Simulation summary

## Ga2AlBi3 in P3m1, no. 156, neutral vacancy on the Al sublattice (VAl), 24-atom cell
DFT (PBE) results
remark: doubtful
D(E) averaged from about 0.4 eV below to about 0.4 eV above E_F: 0.363 states/eV per atom

## LaZn3Pb2 in P6/mmm, no. 191
PBEsol+D3(BJ) results
remark: doubtful
D(E) averaged from about 0.4 eV below to about 0.4 eV above E_F: 0.532 states/eV per atom

## tantalum disulfide, neutral S on the Ta site (STa) in a sheet, 36-atom cell
DFT (LDA) results
D(E) averaged from about 0.4 eV below to about 0.4 eV above E_F: 0.416 states/eV per atom

## Hf2CN in P4/mmm, no. 123
PW91 results
D(E) averaged from about 0.4 eV below to about 0.4 eV above E_F: 0.228 states/eV per atom

## NbWS3Te in P3m1, no. 156
DFT (r2SCAN) results
remark: doubtful
D(E) averaged from about 0.4 eV below to about 0.4 eV above E_F: 0.457 states/eV per atom

## WMoSi4 in Pmmn, no. 59
DFT (LDA) results
D(E) averaged from about 0.4 eV below to about 0.4 eV above E_F: 0.129 states/eV per atom

## 4H-niobium diselenide in P-6m2, no. 187, neutral vacancy on the Se sublattice (VSe) (site 1 of 4), 36-atom cell
PBE+D3(BJ) results
remark: doubtful
D(E) averaged from about 0.4 eV below to about 0.4 eV above E_F: 0.683 states/eV per atom

## WGeSi in Fmm2, neutral Si-on-Ge antisite (next to 1 Ge, 4 Si and 5 W), 27-atom cell
DFT (LDA) results
D(E) averaged from about 0.4 eV below to about 0.4 eV above E_F: 0.211 states/eV per atom

## NbW2S3Se3, freestanding sheet
optB88-vdW results
D(E) averaged from about 0.4 eV below to about 0.4 eV above E_F: 0.354 states/eV per atom

## CuZnS2 in P3m1, no. 156, under +2% of biaxial strain in the (0001) plane
DFT (PBE) results
D(E) averaged from about 0.4 eV below to about 0.4 eV above E_F: 0.520 states/eV per atom

## Sn2Si3Ge5 in Cm, no. 8, neutral vacancy on the Si sublattice (VSi) (site 1 of 3), 30-atom cell
DFT (PBE) results
D(E) averaged from about 0.4 eV below to about 0.4 eV above E_F: 0.216 states/eV per atom

## NbSnS4 in P-3m1, no. 164, Te atom occupying a S lattice site (TeS) (next to 3 Nb), 1 in 16
DFT (PBEsol) results
D(E) averaged from about 0.4 eV below to about 0.4 eV above E_F: 0.311 states/eV per atom

## SrCd in Pm-3m, Ca substituting for Sr, 1 in 16
optB88-vdW results
D(E) averaged from about 0.4 eV below to about 0.4 eV above E_F: 0.730 states/eV per atom

## diamond-cubic Ge in Fd-3m
SCAN results
remark: doubtful
D(E) averaged from about 0.4 eV below to about 0.4 eV above E_F: 0.040 states/eV per atom

## TaNbC2 in P-6m2, no. 187, P atom occupying a C lattice site (PC) (next to 3 Nb and 3 Ta), under +1.5% of biaxial strain in the (0001) plane, 25% P
BLYP results
D(E) averaged from about 0.4 eV below to about 0.4 eV above E_F: 0.633 states/eV per atom

## InVP2I2 in P-6m2, no. 187
PBE+D3(BJ) results
D(E) averaged from about 0.4 eV below to about 0.4 eV above E_F: 0.506 states/eV per atom

## YLuZn17 in R3m, no. 160
AM05 results
D(E) averaged from about 0.4 eV below to about 0.4 eV above E_F: 0.221 states/eV per atom
mixing enthalpy with respect to R-3m Y2Zn17 and R-3m Lu2Zn17: 0.392 meV atom⁻¹

## HfZrTi2N4 in P2/m, no. 10
DFT (PBE) results
D(E) averaged from about 0.4 eV below to about 0.4 eV above E_F: 0.403 states/eV per atom

## HfCoPt6 in P4/mmm, no. 123, Ga atom occupying a Co lattice site (GaCo), 1 in 4
DFT (PBEsol) results
D(E) averaged from about 0.4 eV below to about 0.4 eV above E_F: 0.886 states/eV per atom
spin polarisation near the Fermi level: -9.63 %
net magnetic moment of the simulation cell (spin only): 3.423 μ_B
largest local magnetic moment (spin contribution): 2.159 μ_B

## 1T-PtSe2 in P-3m1, Cl substituting for Se, under -2% of biaxial strain in the (0001) plane, 1 in 18
DFT (LDA) results
D(E) averaged from about 0.4 eV below to about 0.4 eV above E_F: 0.306 states/eV per atom

## Ge3Si2C in P3m1, no. 156
DFT (r2SCAN) results
D(E) averaged from about 0.4 eV below to about 0.4 eV above E_F: 0.112 states/eV per atom

## Th2SiGe in Pmc21, no. 26, neutral Ge interstitial (Ge_i), 32-atom cell
DFT (r2SCAN) results
D(E) averaged from about 0.4 eV below to about 0.4 eV above E_F: 0.594 states/eV per atom

## Ti3NbC2 in Imm2, no. 44
DFT (PBE) results
D(E) averaged from about 0.4 eV below to about 0.4 eV above E_F: 0.624 states/eV per atom

## Ta3Nb3C2N4 in Pm, no. 6
PW91 results
D(E) averaged from about 0.4 eV below to about 0.4 eV above E_F: 0.249 states/eV per atom

## Fe2CoPt3Ni2 in R3m, no. 160
revPBE results
D(E) averaged from about 0.4 eV below to about 0.4 eV above E_F: 1.055 states/eV per atom
spin polarisation near the Fermi level: -56.42 %
largest local magnetic moment (spin contribution): 2.933 μ_B

## LiAlGe in F-43m, As substituting for Ge, 1 in 16
DFT (PBEsol) results
D(E) averaged from about 0.4 eV below to about 0.4 eV above E_F: 0.094 states/eV per atom

## Si6CSn5 in Cm, no. 8
DFT (PBE) results
D(E) averaged from about 0.4 eV below to about 0.4 eV above E_F: 0.386 states/eV per atom

## Ta2Mo2Se5S3, freestanding sheet
DFT (r2SCAN) results
D(E) averaged from about 0.4 eV below to about 0.4 eV above E_F: 0.431 states/eV per atom

## Ti2AlC MAX phase in P63/mmc, Zn substituting for Al, 25% Zn
DFT (PBE) results
D(E) averaged from about 0.4 eV below to about 0.4 eV above E_F: 0.490 states/eV per atom

## Si7C in C2/m, no. 12, neutral vacancy on the Si sublattice (VSi) (site 1 of 7), 32-atom cell
DFT (PBE) results
D(E) averaged from about 0.4 eV below to about 0.4 eV above E_F: 0.146 states/eV per atom

## TaNb3 in Fm-3m, no. 225, vanadium atom occupying a Ta lattice site, 1 in 8
SCAN results
remark: doubtful
D(E) averaged from about 0.4 eV below to about 0.4 eV above E_F: 1.343 states/eV per atom

## Cu3CdAl8 in Cmmm, neutral Cd-on-Al antisite (next to 5 Al, 2 Cd and 2 Cu), 24-atom cell
DFT (PBEsol) results
D(E) averaged from about 0.4 eV below to about 0.4 eV above E_F: 0.275 states/eV per atom